Computed values

Zn4S3Te (Cm) | r²SCAN | mean atomic volume 21.7 Å³/atom
Pd4AuSn (C2/m) | SOGGA | mean atomic volume 15.5 Å³/atom